Computed values

HISS predicts that C on O's site with added H near the interface of amorphous SiO2 on amorphous InGaZnO4 (model 2) (within non-crystalline SiO2, 1.7 Å from interface no. 1) (remark: one site in one model; a metastable level in HSE06; the passivant doesn't stay bonded at the defect; includes a wider rearrangement of the stack; its depth differs with its charge; the same calculation in HSE06 missed its lab check) has an ε(+3/+2) − E_VBM, a-InGaZnO4 of 1.86 eV.

r²SCAN predicts that interstitial O near the interface of amorphous Al2O3 on amorphous InGaZnO4 (2.3 Å into the amorphous InGaZnO4 from interface 1, bonded to 2 O at charge +2, bonded to 2 Ga + 1 Zn at charge -2) (remark: one site in one model; the glass itself may hold the carrier; includes a wider rearrangement of the stack; the defect moves or rebonds away from this site; not converged with the cell's size; the same calculation in HSE06 missed its lab check) has an ε(0/-2) − E_VBM, a-InGaZnO4 of 0.79 eV.